Calculated properties

With r2SCAN + SOC, we obtain for Mg2MnAl3 [Cmcm] a magnetocrystalline anisotropy coefficient of 0.015 MJ/m³ and a magnetic anisotropy energy (MAE) of 0.0099 meV per magnetic atom.
Calculations on Al3CoZr2 [#166] with r2SCAN meta-GGA yield a ΘCW of -204 K.
Calculations on CaLaIrGa [Amm2] with r2SCAN meta-GGA yield a La-site field-gradient asymmetry parameter of 0.62.
Calculations on W vacancy in 3R-WSe2 [R3m] with HSE06 hybrid DFT (remark: further charges may be stable) yield a trap level Et − Ev (1+/0) of 0.06 eV, a trap depth Ec − Et (1+/0) of 1.49 eV, a trap level Et − Ev (0/1-) of 0.49 eV, a trap depth Ec − Et (0/1-) of 1.05 eV, a trap level Et − Ev (1-/2-) of 0.96 eV and a trap depth Ec − Et (1-/2-) of 0.58 eV.
With r2SCAN + SOC, we obtain for MnFe3Rh4 [P4/mmm] a manganese orbital moment m_orb for S ∥ c of 0.016 μB, a rhodium orbital moment m_orb for S ∥ c of 0.064 μB, a m_orb(Mn) for M ∥ a of 0.016 μB and a m_orb(Rh) for M ∥ a of 0.064 μB.
With HSE06 + SOC, we obtain for conduction-band electrons in Ta4Sr5O15 [#165] a maximum PF/τ at 300 K of 7.6 ×10¹⁰ W/(m K² s), a maximum PF/τ at 600 K of 21 ×10¹⁰ W/(m K² s) and a maximum PF/τ at 900 K of 34 ×10¹⁰ W/(m K² s).
With r2SCAN+rVV10, we obtain for Hg2CdF8 [P-1] an electric field gradient (EFG) Vzz at mercury nuclei of 13.7 ×10²¹ V/m², a Hg-site field-gradient asymmetry parameter of 0.24, a modulus of the mercury nuclear quadrupole coupling e²Qq/h of 128 MHz and a highest ν_NQR(Hg) of 64.6 MHz.
With r2SCAN + SOC, we obtain for RhMoV2 [#123] a magnetocrystalline anisotropy coefficient of -0.38 MJ/m³ and a magnetic anisotropy energy (MAE) of -0.044 meV per magnetic atom.
Calculations on SrF3 [#63] with r2SCAN meta-GGA yield an electron effective mass of 11.00 m_e.
With r2SCAN+rVV10, we obtain for TcLa7Cl12 [#148] an E(VB) − E(VB−1) in the spin channel of the valence-band maximum of 0.11 eV.
With HSE06 hybrid DFT, we obtain for Pt in an interstitial position in a-ZrO2 (average over sites) (remark: this method missed its lab check; a learned potential made the glass) a vertical transition level (-1 → 0) relative to the valence band maximum of 2.85 eV and an energy separation from the vertical -1 → 0 level up to the conduction band edge of 2.36 eV.
Calculations on Fe4SrBaO8 [#162] with r2SCAN meta-GGA yield a lowest magnon velocity of 2.8 km/s.
With r2SCAN + SOC, we obtain for NiCo [#59] a magnetocrystalline anisotropy coefficient of 0.37 MJ/m³, a magnetic anisotropy energy (MAE) of 0.024 meV per magnetic atom, a μ₀H_a of 0.65 T, a magnetic hardness parameter κ of 0.48 and a BH_max limit of 397 kJ/m³. In the lab, Co0.5Ni0.5 (alloy, Fm-3m) shows a magnetic anisotropy constant of -0.0108 MJ/m³ (293 K, K1; composition in %).
Calculations on the Sr-terminated SrVO3 (001) (cubic perovskite type)–Cu (111) interface with r2SCAN+rVV10 yield a vertical distance across the interface of 3.04 Å.
With r2SCAN + SOC, we obtain for Ni5MnSe [#123] a magnetocrystalline anisotropy coefficient of -0.68 MJ/m³ and a magnetic anisotropy energy (MAE) of -0.061 meV per magnetic atom.
Calculations on the 197Au Mössbauer spectrum of HfPtAu [P4/nmm] with r2SCAN meta-GGA yield a QS(Au) of -1.86 mm/s, an electric field gradient (EFG) Vzz at gold nuclei of -17.6 ×10²¹ V/m² and an Au-site field-gradient asymmetry parameter of 0.00.